Simulation summary

Crystal, Symmetry, System, Theory, Remark, Surface energy γ [J/m^2]
tricalcium aluminate(21-31) surface, "R-3m, rhombohedral", -, r2SCAN, perhaps lowered by a distortion, 1.2
ordered ZnTe₀.₁₂₅Se₀.₈₇₅(100) surface, "F-43m, cubic", -, r2SCAN+rVV10, -, 0.7
Pd₃Ag₄(0001) surface, "R-3m, rhombohedral", -, r2SCAN, -, 1.0
CdIn₂Se₂S₂(100) surface, "F-43m, cubic", -, r2SCAN, -, 0.4
Ti6PdGaN2, Fm-3m, (100) surface, r2SCAN, -, 2.0
Tb5Zn4Tl, P4/mmm, (110) surface, r2SCAN, -, 1.1
NaPt₃B(10-10) surface, "P6/mmm, hexagonal", -, PBEsol, -, 1.6
La₃IrPt(101) surface, "C2/m, monoclinic", -, r2SCAN, -, 0.8
Sc5Sb2, Cmcm, (010) surface, r2SCAN+rVV10, -, 1.0
YRhO₃(102) surface, "Pnma, orthorhombic", -, PBEsol, -, 1.8
Li4Ge5O12, P-1, (01-1) surface, r2SCAN, -, 1.1
Zr2AsTe2, R-3m, (0001) surface, LDA, -, 0.2
Ta₄CN(20-1) surface, "C2/m, monoclinic", -, r2SCAN, -, 2.3
TiMoPd₆(001) surface, "Pmm2, orthorhombic", -, r2SCAN, -, 1.8
PmAu₅(311) surface, "F-43m, cubic", -, r2SCAN, -, 1.0
NaSbI₄(201) surface, "C2/m, monoclinic", -, r2SCAN+rVV10, -, 0.2